Computed values

Q: What does r2SCAN give for orthorhombic Sc₃As₂(001) [Pnma]?
A: The work function is 3.68 eV.

Task: estimate the r2SCANh result for monoclinic Ba₂Bi₂O₂Te₃ [C2/m].
Answer: εs 45.7

Q: What does r2SCAN give for orthorhombic LiCoN [Pnma]?
A: The maximum on-site magnetic moment is 1.39 μ_B, the magnetic polarization J is 0.00 T and the min(E_non-FM) − EFM is -55 meV per magnetic atom.

Task: estimate the r2SCAN result for Ti3ZnO [Cmcm].
Answer: volume 13.4 Å3/atom